DFT results

α-quartz SiO2(0001) with a silanol number of 9.7 OH/nm² (all geminal), etch step (*O)SiF3 + HCl(g) + H2O(g) → *OH + H2O(g) + SiClF3(g) (HCl breaking the last Si-O back bond, with H2O as the proton's relay; once the site has reacted with 1 HF), 1.44 nm² cell by transition-state theory on HSE06-D3(BJ)//r²SCAN+rVV10 with a ωB97M-V cluster correction (remark: r2SCAN+rVV10 missed its lab check on barriers; a proton is already shared or passed in the adsorbed state; the products lie above the transition state) → log₁₀ of the surface reaction rate constant k (s⁻¹) from the adsorbed state at 25 °C -11.1, log₁₀ of the surface reaction rate constant k (s⁻¹) from the adsorbed state at 250 °C -1.5, log₁₀ of the surface reaction rate constant k (s⁻¹) from the adsorbed state at 600 °C 3.6